First-principles data

Q: What does r2SCAN with a full core hole give for an O atom (neighbours In at 2.08 Å (which has 5 O), In at 2.12 Å (5 O), In at 2.12 Å (5 O); 2.68 Å from the defect) at an O vacancy (charge +2; the missing O was bonded to 3 In; nearest metals In at 2.4 Å, In at 2.6 Å, In at 2.8 Å, In at 2.8 Å and Ga at 2.9 Å) in amorphous In-Ga mixed oxide with a molar In-to-Ga ratio of 3:1 (1 eV broadening, energies calibrated against the measured ZnO peak) (remark: not checked against measurements; a learned potential made the glass)?
A: The oxygen K-edge photoabsorption cross section at peak 1 of 4 is 0.94 Mb, the oxygen K-edge photoabsorption cross section at peak 2 of 4 is 0.65 Mb, the absolute height of the 3rd of 4 oxygen K-edge absorption peaks is 0.61 Mb and the O K-edge absorption cross section at the 4th of 4 peaks is 0.40 Mb.

Q: What does r2SCAN+rVV10 give for the band of the symmetric Mo-Cl stretch of Cl bonded to Mo (one mode per cell) at the reacting site before the step O-MoCl4* + H2S → O-MoCl3(SH)* + HCl (earlier: MoCl5 binds at O-H and loses Cl as HCl) on Q³ α-cristobalite SiO₂(101) surface (4.9 SiOH nm⁻²) (simulation cell of 1.6 nm²)?
A: The mean bond distance of the stretching bonds is 2.256 angstrom and the longitudinal interatomic force constant (Cartesian IFC) of the bond is 13.8 eV/Å².

Q: What does LDA give for a bilayer of WSiGeN4 (N-Si-N-W-N-Ge-N from the bottom) on WSi2N4 in AbBcBbA AbBcBbA stacking (stacking listed bottom to top, anions in uppercase, layers strained to a common in-plane lattice constant) (remark: not checked against measurements)?
A: The ΔE w.r.t. AbBcBbA BcCaCcB stacking is 44.67 meV per unit cell, the vertical distance between the nearest atomic planes of adjacent layers is 3.645 angstrom and the dipole potential step (upper vacuum relative to lower vacuum) is -537.6 mV.

Q: What does LAK on r2SCAN geometries give for an In atom (bonded to 5 O; 2.81 Å from the defect) at an O vacancy with one H 3.7 Å away (charge -1; as H on metal; the missing O was bonded to 3 In; the metals nearest to the vacant site are In at 1.9 Å, In at 2.0 Å, In at 2.4 Å, In at 2.7 Å and Zn at 4.0 Å) in amorphous In-Zn mixed oxide with a molar In-to-Zn ratio of 5:1 (remark: such values missed their lab check, which had only other elements; a learned potential made the glass; the structure isn't a minimum in HSE06; it may ionize in a larger cell; metals trap two of the electrons, and in HSE06 such forms are almost never as stable as charge +1)?
A: The ¹¹⁵In nuclear quadrupole coupling constant (C_Q) is 236 MHz.

Q: What does r2SCAN give for transport of a substitutional Si atom with an accompanying vacancy on the Al sublattice along the Σ3 (112)[11̄0] symmetric tilt grain boundary of CsCl-prototype IrAl (remark: not checked against measurements)?
A: The migration barrier E_m, [11̄0] direction is 2.14 eV, the migration barrier E_m, [111̄] direction is 2.81 eV, the lowest-direction migration energy relative to bulk is -0.49 eV and the migration barrier in the easiest direction minus the bulk's, plus the segregation energy is -0.42 eV.

Q: What does DD-r2SCAN give for the Be_C-V_C complex in C in Fd3̄m, cubic (net magnetization 1 μB (q = -1), 2 μB (q = -2))?
A: The (−1/−2) level relative to the valence band maximum is 2.68 eV and the (−1/−2) level's depth below the conduction band minimum is 2.90 eV.

Task: estimate the PBEsol on r2SCAN geometries result for interstitial Rh in amorphous GeSe (charge state q = +3, electron chemical potential at midgap, average over the cells' most stable sites) (remark: not checked against measurements; a learned potential made the glass).
Answer: E_sol (ref. bulk Rh) -0.10 eV and formation energy with μ_Rh set to the energy of an isolated Rh atom -6.77 eV

Task: estimate the r2SCAN result for the O_P-Si_Ga complex in GaP (charge 0, atom: O with 1 Si at 1.62 Å and 1 Ga at 1.97 Å, part of the defect).
Answer: QTAIM atomic charge of O in the ground state -1.48 e

Task: estimate the r2SCAN result for interstitial H in amorphous In-W oxide (In:W = 14:1) (mean over sites) (remark: a learned potential made the glass; not checked against measurements; in r2SCAN it would probably ionise first at most sites).
Answer: lowest barrier for a single H hop between metal atoms, charge state -1 0.92 eV

Q: What does r2SCAN ΔSCF on r2SCAN+rVV10 geometries give for a surface Ga atom (bonded to 3 O, and to O of the adsorbate; level with the adsorbate-free surface's top heavy atom) beside the adsorbed product of the step H2O → OH* + H* (H2O dissociates at a bond to H) on bare (010) β-Ga₂O₃ (surface coverage 0.73 nm⁻²) (remark: its lab check passed, but had no case like this; the surface is metastable, as it has a lower form; its calibration, in a metal, may not carry over; the product may have lower forms)?
A: The Ga 2p3/2 binding energy (referenced to the vacuum level of the adsorbate-free surface, calibrated to one measured line) is 1123.30 eV.

Q: What does PBEsol give for the band of the symmetric Hf-O stretch of OH bonded to two Hf (mixed with the antisymmetric Hf-O stretch of O bonded to four Hf; one mode per cell) at the reacting site after the step O-HfCl3* + H2O → O-HfCl2(OH)* + HCl (earlier: HfCl4 binds at O-H and loses Cl as HCl) on hydroxylated monoclinic HfO2(-111), with 2.3 terminal OH and 2.3 bridging OH per nm² (1.3 nm² cell) (remark: such values missed their lab check in r2SCAN+rVV10; the product may have lower forms; less sure, as it couples to atoms that were held)?
A: The ν̃_harm is 496 1/cm.

Q: What does r2SCAN give for a freestanding 0.46 nm thick membrane with (111) surface orientation, made of Al in Fm3̄m, cubic (number of atomic layers N = 2)?
A: The density of states at the Fermi level is 0.582 states/(eV atom).

Task: estimate the r2SCAN result for P diffusion along the Σ3 (111)[1-10] symmetric tilt grain boundary in fcc Cu (remark: this method missed its lab check).
Answer: ΔE_sub of P relative to the most stable P state there 0.00 eV, relative stability of the P_Cu–V_Cu pair (energy above the most stable P state there) 0.89 eV and energy difference between the P interstitial or interstitialcy and the most stable state of P there 2.25 eV

Q: What does PBEsol ΔSCF on r2SCAN+rVV10 geometries give for a surface Zr atom (bonded to 6 O, and to I of the adsorbate; 1.5 Å below the adsorbate-free surface's top heavy atom; one of 2 alike) beside intact adsorbed HfI4 on hydroxylated m-ZrO₂(1̄11) slab with 4.5 bridge-bonded OH per nm² of surface (surface coverage 0.75 nm⁻²) (remark: its lab check passed, but had no case like this; a bond of the surface opens; less sure for a transition metal in a compound)?
A: The XPS chemical shift of Zr 3d5/2 from the substrate component is 0.07 eV.

Q: What does r2SCAN+rVV10 give for an unsupported (100) nanosheet comprising 6 cationic layers of orthorhombic Pca21-HfO₂ (1 Be_Hf (top cation layer) + 1 V_O per 1×2 cell, cell area 51 Å², clean slab, polar axis ∥ [001]) (remark: not checked against measurements; the doped film is only metastable)?
A: The average ECN of Be is 3.1, the average nearest-neighbor bond length of Be is 1.626 angstrom, the avg. Be partial charge (Bader) is 1.74 e, the closest Be-to-O-vacancy distance is 3.11 angstrom and the average change in host bond vectors far from the dopant sites is 0.01 angstrom.

Task: estimate the HSE06 result for Liᵢ in rock-salt PbSe (remark: a lower state may be missing; this method missed its lab check).
Answer: highest stable charge state 1 e and minimum stable charge q_min 0.00 e

Task: estimate the transition-state theory on HSE06-D3(BJ)//r2SCAN+rVV10 result for the etch step (*Ge)GeH2Cl + H(g) → *Ge• + GeH3Cl(g) (H• breaking the last Ge-Ge back bond) on Ge(111), with one H on each top Ge atom (1.25 nm² cell) (remark: this method missed its lab check on barriers; semilocal DFT tends to lower or remove radicals' barriers).
Answer: log10 of the pseudo-first-order rate constant in s⁻¹ per free site, from the gas at 1 Torr and 25 °C 2.0, log10 of the pseudo-first-order rate constant in s⁻¹ per free site, from the gas at 1 Torr and 250 °C 3.4 and log10 of the pseudo-first-order rate constant in s⁻¹ per free site, from the gas at 1 Torr and 600 °C 4.1

Q: What does r2SCAN give for Co interstitial at the perfect screw (0°) dislocation in Si in Fd3̄m, cubic (Burgers vector 1/2⟨110⟩, line along ⟨110⟩, core structure: glide set, reconstructed with a double period, one defect per 15.4 Å of line) (remark: not checked against measurements)?
A: The charge transition level ε(0/-1) at the dislocation core, relative to the bulk VBM is 0.37 eV and the charge transition level ε(+1/0) in the bulk, relative to the VBM is 0.55 eV.

Task: estimate the harmonic transition-state theory on RPBE//rev-vdW-DF2 result for the reaction Rh(CH2CHCHCH2)(Cp)* → Rh(CH2CHCHCH2)* + (Cp)* on Rh(111) precovered with 12.7 H per nm² (1.57 nm² cell) (remark: may be too fast, as any rise to the separated fragments isn't counted).
Answer: common logarithm of the reaction probability per surface collision from the gas phase at 300 °C, layer blocking not included -9.6

Q: What does r2SCAN give for substitutional N on the Si sublattice with added H, close to the interface of SiO₂ on Si(001) (model 3) (0.8 Å into the a-SiO₂ from interface 1) (remark: one site in one model; includes a wider rearrangement of the stack; its rebonding leaves an atom further out short of a bond; not checked against measurements)?
A: The passivation energy E_pass vs. molecular H₂ (E_F = E_v + E_g/2 of Si, exothermic if negative) is -0.81 eV.

Task: estimate the PBEsol on r2SCAN+rVV10 geometries result for a shorted capacitor of wurtzite Al0.67Sc0.33N (0001) between Pt(111) electrodes (8 cation planes thick, ordered alloy with zigzag chains of the rarer cation, fcc Pt strained to fit the film, abrupt single-domain model, with Ga in place of all the outermost cations at its top interface) (remark: not checked against measurements; such voltages were far off in lab checks, mostly with the wrong sign).
Answer: built-in voltage (Φ_Bn,top − Φ_Bn,bottom)/q at D = 0 -0.05 V

Task: estimate the r2SCAN with half a core hole result for an O atom (neighbours Ga at 1.83 Å (which has 4 O), Ga at 1.90 Å (5 O), In at 2.11 Å (6 O)) in amorphous In-Ga mixed oxide with a molar In-to-Ga ratio of 1:5 (non-defective cell, melt-quench realization 5, spectrum broadened by 1 eV, photon energies calibrated using the experimental ZnO peak) (remark: such values missed their lab check; a learned potential made the glass).
Answer: X-ray absorption onset E_onset at the O K edge (0.25 Mb criterion) 532.47 eV, center of gravity of the O K-edge absorption from 528 to 548 eV 539.42 eV, O K-edge XAS peak position (1st of 3 peaks) 533.9 eV, photon energy of O K-edge absorption peak 2 of 3 540.2 eV and hν at O K-edge XAS peak 3 of 3 544.9 eV

Q: What does DD-RSH-CAM give for Be_Si in Si₂CN₄ in Aea2, orthorhombic?
A: The (+1/0) level relative to the valence band maximum is 1.43 eV, the (+1/0) level's depth below the conduction band minimum is 6.03 eV, the (0/−1) level relative to the valence band maximum is 1.99 eV, the (0/−1) level's depth below the conduction band minimum is 5.47 eV, the (−1/−2) level relative to the valence band maximum is 2.73 eV and the (−1/−2) level's depth below the conduction band minimum is 4.73 eV.

Task: estimate the PBEsol result for Mn_4 cluster on 1L-WS₂ (best structure from the search, no reaction with the substrate) (remark: the same calculation in r2SCAN+rVV10 missed its lab check).
Answer: binding energy per atom relative to isolated adatoms (positive = bound) 0.91 eV and energy cost of splitting off one atom as an isolated adatom 1.26 eV

Task: estimate the HSE06 on r2SCAN geometries result for a Ga atom (bonded to 4 O; 3.53 Å from the defect) at an O vacancy (charge 0; the missing O was bonded to 1 In and 2 Ga; nearest metals Ga at 1.5 Å, In at 2.1 Å, Ga at 2.1 Å, In at 3.0 Å and In at 3.5 Å) in amorphous In-Ga oxide (In:Ga = 2:1) (remark: such values missed their lab check; a learned potential made the glass; the sign means little, as η is near 1).
Answer: ⁷¹Ga NMR quadrupolar coupling parameter C_Q 12.7 MHz

Q: What does r2SCAN on r2SCAN+rVV10 geometries give for one Cl2 molecule in amorphous SiO₂ with one OH group per six Si atoms (Si₃₆O₇₅H₆ model) (remark: not checked against measurements; the glass is a bond-switching model)?
A: The energy of solution at the energetically preferred site (w.r.t. the free gas, negative means bound, median of 5 model cells) is -0.15 eV.

Q: What does harmonic transition-state theory on RPBE//rev-vdW-DF2 give for the reaction Co(CO)4* → Co(CO)3* + CO* on Al/Co-terminated CoAl(110) precovered with 17.6 Co per nm² (0.91 nm² cell) (remark: may include the slab's own magnetism; an adsorbed state may be short-lived; it may split as it lands; may be too fast, as any rise to the separated fragments isn't counted)?
A: The log10 of the forward rate constant in s⁻¹ at 200 °C is 7.0, the log10 of the forward rate constant in s⁻¹ at 300 °C is 8.1 and the log10 of the forward rate constant in s⁻¹ at 400 °C is 8.8.

Q: What does r2SCAN give for MgF₂ in P4₂/mnm, tetragonal (rutile structure, shear on the (001) plane in the [010] direction, remaining stresses relaxed to zero)?
A: The separation of the magnesium–fluorine neighbours most extended by the load when sheared to 0% strain is 1.975 angstrom, the separation of the magnesium–fluorine neighbours most extended by the load when sheared to 1.4% strain is 1.975 angstrom, the separation of the magnesium–fluorine neighbours most extended by the load when sheared to 3.5% strain is 1.975 angstrom, the separation of the magnesium–fluorine neighbours most extended by the load when sheared to 7% strain is 1.976 angstrom, the separation of the magnesium–fluorine neighbours most extended by the load when sheared to 10.5% strain is 1.979 angstrom and the separation of the magnesium–fluorine neighbours most extended by the load when sheared to 14% strain is 1.982 angstrom.

Q: What does LDA give for anatase TiO₂ co-doped with 1 In and 1 Ta on Ti sites per 16 formula units (lowest-energy config. found, stress σ = 0) (remark: the same calculation in r2SCAN+rVV10 missed its lab check; the rutile cell can't hold a distortion that may lower it; these methods wrongly put other TiO2 phases below rutile)?
A: The ΔE vs. rutile is -11.5 meV per formula unit.

Q: What does LDA on r2SCAN+rVV10 geometries give for (0001)-oriented wurtzite Al₀.₆₇Sc₀.₃₃N sandwiched between bottom Mo(110) and top Al(111) in short circuit (8 cation planes thick, ordered alloy with zigzag chains of the rarer cation, bcc Mo and fcc Al strained to fit the film, abrupt single-domain model, at the bottom electrode) (remark: the same calculation in r2SCAN+rVV10 missed its lab check; an electrode reconstructed; includes any change in the interface's bonding)?
A: The change in electron Schottky barrier height on polarization reversal (P away from minus toward the electrode) is -0.39 eV.

Q: What does PBEsol ΔSCF on r2SCAN+rVV10 geometries give for a C atom (in C5H7O2; bonded to H and 2 C) of reacted acetylacetone (enol) (split into C5H7O2 (on Zn) and H (on O)) on ZnO(101̄0) (wurtzite), hydroxylated, with 3.0 terminal OH/nm², 3.0 bridging OH/nm² and 3.0 H₂O/nm² (surface coverage 0.75 nm⁻²) (remark: not checked against measurements; other products may be lower)?
A: The C 1s binding energy shift relative to C bonded to H and 2 C in gas-phase acetylacetone is -1.33 eV.

Q: What does r2SCAN with semicore states give for a Ga atom (bonded to 5 O at 1.85 to 2.03 Å) in amorphous Ga-Zn mixed oxide with a molar Ga-to-Zn ratio of 2:1 (defect-free, melt-quenched sample 3) (remark: such values missed their lab check; a learned potential made the glass)?
A: The ⁷¹Ga NMR quadrupolar coupling parameter C_Q is -16.9 MHz.